DFT results

| crystal | symmetry | case | method | remark | result |
|---|---|---|---|---|---|
| Rb2MgSiO4 | I-42m | - | HSE06 | - | frequency of the lowest Γ-point optical mode (negative values denote imaginary frequencies) -62.72 cm-1 |
| cubic LiPtGa2 | Fm-3m, #225 | - | PBEsol | without LO-TO splitting | maximum zone-center phonon frequency (no LO-TO splitting) 350 cm-1 |
| tetragonal LiO4Cl | I-42m, #121 | - | PBEsol | - | calculated minimum direct band gap 6.573 eV |
| orthorhombic GaAsO4 | Cmmm, #65 | keeping the AlAsO4 lattice | LDA | - | calculated bandgap energy 1.52 eV |
| tetragonal Sr5EuMg2Ag4 | I4/mmm, #139 | - | r2SCAN | - | formation energy per atom -0.17 eV atom⁻¹ |
| rhombohedral SrTiF6 | R-3m, #166 | - | PBEsol | - | electron effective mass 4.43 m_e |
| cubic MnFeAl2 | Fm-3m, #225 | - | PET-OMat-S (machine-learned potential) | - | bulk modulus K 152 GPa |
| CaRuPtSi2 | I-4m2 | - | PBEsol | - | stiffness matrix element C33 223.8 GPa; stiffness matrix element C44 78.14 GPa; VRH Poisson's ratio 0.245; polycrystalline P-wave velocity 5.728 km s⁻¹; transverse acoustic velocity vT in polycrystalline form 3.330 km s⁻¹; Debye temperature ΘD from the average sound velocity 431.3 K |